Computed values

crystal & case & functional & remark & distance between cation planes 7 and 8, counting from the positively polarised side [Å] \\
\hline
free-standing (011) slab of polar orthorhombic (Pca21) HfO$_2$ with 8 cation layers & c-axis polarization, per 37 Å² cell: 1 extra F⁻ on the positive side, 1 F in place of O on the negative side & r2SCAN+rVV10 & not checked against measurements & 1.604 \\
free-standing (101) slab of polar orthorhombic (Pca21) Hf$_{0.5}$Zr$_{0.5}$O$_2$ with 8 cation layers & pristine surfaces, after in-plane lattice relaxation, polar axis [001], Hf and Zr occupying alternate planes, areas and face polarity assigned from the unrelaxed cut & r2SCAN+rVV10 & not checked against measurements; the film left that phase as it relaxed, and what it became depends on the search & 1.784 \\